{"formula": "Sc5InN6", "sg": "C2/m, monoclinic", "xc": "DFT (PBEsol)", "calculated band gap E_g [eV]": 0.60}